When the band of the antisymmetric C-H stretch of CH3 bonded to C (one mode per cell) at the reacting site before the step Et* + H* → C2H6 (earlier: C2H6 dissociates at a bond to H) on pristine Mo(110) slab (1.1 nm² cell) is calculated with rev-vdW-DF2 (remark: not checked against measurements), the infrared intensity (per cell, field normal to the surface) is 0.0 km/mol.